Calculated properties

Within PET-OMat-S (machine-learned potential), BeMg3O4 (space group I-42m) is found to have a lowest optical phonon at the zone centre (negative if imaginary) of 279.2 cm⁻¹.